Formula & System & Theory & Remark & Result \\
\hline
2H-WSe2 (P63/mmc) with Cl on 6.25% of the Se sites (2.0×10²¹ cm⁻³) & bulk layered crystal, periodic array of neutral dopants, at the undoped r2SCAN+rVV10 lattice, no spin-orbit coupling & r2SCAN on r2SCAN+rVV10 geometries & the same calculation in HSE06 missed its lab check & calculated change in the band gap (undoped host with as many electrons in jellium) -0.010 eV \\
CdTe:N (F-43m, N_N = 2.3×10²⁰ cm⁻³, 1.56% of Te sites) & regular array of uncharged dopant atoms, r2SCAN+rVV10-optimized cell of the undoped host, spin-orbit effects omitted & TASK on r2SCAN geometries & the same calculation in HSE06 missed its lab check & calculated change in the band gap (undoped host with as many holes in jellium) 0.008 eV; rise of the absorption edge (undoped host with as many holes in jellium) 0.169 eV; optical effective mass (undoped host with as many holes in jellium) 0.605 m_e; unscreened plasma energy (undoped host with as many holes in jellium) 0.717 eV \\
Se-substituted GaAlAs$_{2}$ (P-4m2, 1.56% of As atoms replaced, dopant density 3.4×10²⁰ cm⁻³) & ordered alloy, neutral dopants in a periodic supercell, undoped r2SCAN lattice parameters, without SOC & DFT (r2SCAN) & the same calculation in HSE06 missed its lab check & calculated change in the band gap (undoped host with as many electrons in jellium) -0.002 eV \\
α-Ga2O3 (R-3c) with Si on 1.56% of the Ga sites (6.5×10²⁰ cm⁻³) & periodic array of neutral dopants, at the undoped r2SCAN lattice, no spin-orbit coupling & LAK on r2SCAN geometries & the same calculation in HSE06 missed its lab check & calculated change in the band gap (undoped host with as many electrons in jellium) -0.006 eV; optical effective mass (undoped host with as many electrons in jellium) 0.376 m_e; unscreened plasma energy (undoped host with as many electrons in jellium) 1.54 eV \\